First-principles data

We ran DFT-r2SCAN on LaPdCuZn (R3m) (-0.5% biaxial strain in the (0001) plane) and found that its DOS within ~0.2 eV of EF is 0.582 states/eV per atom, its average band velocity magnitude at EF is 5.153 10⁵ m/s, its strain energy is 0.451 meV/atom and its average in-plane normal stress (+ tensile, − compressive) is -0.650 GPa.

We ran DFT-PBEsol on Y2Pd3ZnSi4 (P-4m2) (+2% biaxial strain in the (001) plane) and found that its DOS within ~0.2 eV of EF is 0.301 states/eV per atom, its strain energy is 5.342 meV/atom and its average in-plane normal stress (+ tensile, − compressive) is 2.681 GPa.

When bcc In is calculated with DFT-PBEsol, the DOS within ~0.2 eV of EF is 0.450 states/eV per atom, the C11 is 42.49 GPa, the C12 is 45.37 GPa and the C44 is 12.17 GPa.

When Ti3Mo2Ru5 (P4/mmm) is calculated with OFR2, the DOS within ~0.2 eV of EF is 0.698 states/eV per atom.

When TiRh (P4/mmm) is calculated with DFT (LDA), the DOS within ~0.2 eV of EF is 1.304 states/eV per atom and the average band velocity magnitude at EF is 3.523 10⁵ m/s.

When ordered Sn0.4Si0.2Ge0.4 (Cm) is calculated with DFT-PBEsol, the DOS within ~0.2 eV of EF is 0.069 states/eV per atom.

We ran DFT (LDA) on Fe6AlSi (P4/mmm) and found that its DOS within ~0.2 eV of EF is 0.619 states/eV per atom, its spin polarization around the Fermi energy is -62.33 % and its maximum spin magnetic moment on a single atom is 2.296 μB.

We ran HISS on CaPd3B (Pm-3m) and found that its DOS within ~0.2 eV of EF is 0.539 states/eV per atom, its C11 is 164.9 GPa, its C12 is 113.3 GPa and its C44 is -16.34 GPa.

We ran DFT-PBEsol on PtAs (P63/mmc) and found that its DOS within ~0.2 eV of EF is 0.475 states/eV per atom, its average band velocity magnitude at EF is 6.840 10⁵ m/s, its GH is 26.56 GPa, its Young's modulus E in the Hill approximation is 75.52 GPa, its C11 is 192.9 GPa and its C12 is 140.3 GPa.

When a two-dimensional structure of GeSeTe is calculated with MS2, the DOS within ~0.2 eV of EF is 0.479 states/eV per atom.

We ran DFT-PBEsol on Ga5N2Sb3 (Cm) and found that its DOS within ~0.2 eV of EF is 0.113 states/eV per atom.

We ran DFT-HSE06 on tetragonal YSi2 and found that its DOS within ~0.2 eV of EF is 0.271 states/eV per atom.

When ZrVCu2Ge4 (P4mm) is calculated with BLYP, the DOS within ~0.2 eV of EF is 0.345 states/eV per atom.

We ran HSE12s on MnPt3Ni4 (P4/mmm) (+1% biaxial strain in the (001) plane, other dimensions held) (remark: not the ground state) and found that its DOS within ~0.2 eV of EF is 0.298 states/eV per atom, its spin polarization around the Fermi energy is -33.44 % and its maximum spin magnetic moment on a single atom is 4.106 μB.

We ran r2SCAN-L on Sc4SnBiTe2 (P2/m) and found that its DOS within ~0.2 eV of EF is 0.368 states/eV per atom.

When MnFe2Co (I4/mmm) is calculated with r2SCAN-L, the DOS within ~0.2 eV of EF is 1.178 states/eV per atom, the average band velocity magnitude at EF is 2.860 10⁵ m/s, the spin polarization around the Fermi energy is 8.77 % and the maximum spin magnetic moment on a single atom is 1.813 μB.

We ran LDA (VWN) on SnWS2Se2 (P-3m1) and found that its DOS within ~0.2 eV of EF is 0.262 states/eV per atom.

When h-W2N3 (at 3 GPa) is calculated with r2SCAN+D3(BJ)-ATM+SOC, the DOS within ~0.2 eV of EF is 0.362 states/eV per atom.

When Y2Zn2Cd (P4/mbm) is calculated with DFT-HSE06 (remark: doubtful), the DOS within ~0.2 eV of EF is 0.569 states/eV per atom.

When Ni2GeSi (P4/nmm) (-3% biaxial strain in the (001) plane) is calculated with DFT-PBEsol (remark: doubtful), the DOS within ~0.2 eV of EF is 0.292 states/eV per atom and the strain energy is 21.01 meV/atom.

We ran DFT-r2SCAN on Nb4P5 (I4/m) (+1% biaxial strain in the (001) plane) and found that its DOS within ~0.2 eV of EF is 0.500 states/eV per atom.

When 4H hexagonal Ag (-3% uniaxial strain along [0001], other dimensions held) is calculated with SCC-DFTB (tight binding), the DOS within ~0.2 eV of EF is 0.338 states/eV per atom and the average band velocity magnitude at EF is 11.49 10⁵ m/s.

We ran r2SCAN+SOC on La2CrCu3P4 (P-4m2) and found that its DOS within ~0.2 eV of EF is 0.287 states/eV per atom, its maximum spin magnetic moment on a single atom is 3.703 μB and its largest single-atom μ_orb (magnitude) is 0.011 μB.

We ran WC on LiS8 (Cm) (at 3 GPa) and found that its DOS within ~0.2 eV of EF is 0.195 states/eV per atom.

We ran DFT-HSE06 on KSnTe2 (I4/mcm) and found that its DOS within ~0.2 eV of EF is 0.240 states/eV per atom.

We ran SCAN on Sc3AsSeS (Imm2) and found that its DOS within ~0.2 eV of EF is 0.448 states/eV per atom.

When Hg3SnSeTe3 (R3m) is calculated with DFT-r2SCAN, the DOS within ~0.2 eV of EF is 0.360 states/eV per atom.

We ran rVV10 on Hf2TaTe6 (C2/m) and found that its DOS within ~0.2 eV of EF is 0.474 states/eV per atom, its GH is 14.78 GPa, its Young's modulus E in the Hill approximation is 38.01 GPa and its VRH Poisson's ratio is 0.286.

When ordered Zr3Ge0.5Si0.5 (P-6m2) is calculated with DFT-HSE06, the DOS within ~0.2 eV of EF is 0.553 states/eV per atom.

We ran DFT-PBEsol on ScMn2 (Fd-3m) and found that its DOS within ~0.2 eV of EF is 1.286 states/eV per atom and its spin polarization around the Fermi energy is 21.55 %.

When Ti3IrCu2Al3 (P-62m) (at 12 GPa) is calculated with DFT-PBEsol, the DOS within ~0.2 eV of EF is 0.777 states/eV per atom.

When NiPtSi2 (Pmn21) is calculated with HISS+SOC, the DOS within ~0.2 eV of EF is 0.218 states/eV per atom.